DFT (r2SCAN) gives the neutral point defect Si_Nb in tetragonal GeNbSi3W (P4mm, #99) (relative to the pure elements, supercell of 24 atoms) a formation energy of 4.81 eV.

hybrid DFT (HSE06) gives the orthorhombic NiTi3(001) surface (Cmcm, #63) (6.1 Å thick film) a D(E) averaged from about 0.2 eV below to about 0.2 eV above E_F of 0.986 states/eV per atom.

DFT-PBEsol predicts that the point defect Cu_Pt (14-fold site) in tetragonal Al4NiPt3 (P4/mmm, #123) (1 out of 12) has a substitution energy of 1.01 eV.

DFT (r2SCAN) gives the point defect Ti_Sc in hexagonal CoIr2Sc3Sn3 (P-62m, #189) (1 out of 9) a lattice constant a of 7.548 Å, a c of 3.257 Å, a ⟨d_NN⟩ (dopant site, 13-fold coordination) of 2.986 Å and a ΔV_atom/V_atom of -1.067 %.